Simulation summary

| formula | case | functional | remark | mean W-Cl bond length between added atoms and substrate [Å] |
|---|---|---|---|---|
| Cl adatom on bcc W(100), one per surface cell | surface area per cell: 161 Å² | r²SCAN | the bare face reconstructs in this cell | 2.49 |